First-principles data

* C6H4Br2O2S (Pc), +2% biaxial strain in the (001) plane, other dimensions held: HSE06+D3(BJ) electron effective mass m* 0.96 m0
* CAtN (R3m): HSE06+D3 (remark: doubtful) electron effective mass m* 0.87 m0